AgLaAs (space group P-6m2); DFT (PBEsol); bulk modulus: 84 GPa
SnAg4Mg (space group F-43m); DFT (PBEsol); bulk modulus: 89 GPa
B2 CaO; AFQMC; bulk modulus: 124 GPa; vs experiment: bulk modulus 130 GPa (B2, 298 K, high-pressure phase, extrapolated to zero pressure, X-ray compression)
Co3Ta8C (space group P422); MACE-MPA-0 (machine-learned potential); bulk modulus: 241 GPa
Zn3MgTe3Se (space group Amm2); SevenNet-l3i5 (machine-learned potential); bulk modulus: 42 GPa
ordered Sc2In0.5Al0.5 (space group P-6m2); BEEF-vdW; bulk modulus: 68 GPa
PdV8 (space group I4/mmm); DFT (PBEsol); bulk modulus: 205 GPa
Sn2TiS5Se (space group P3m1); rVV10; bulk modulus: 38 GPa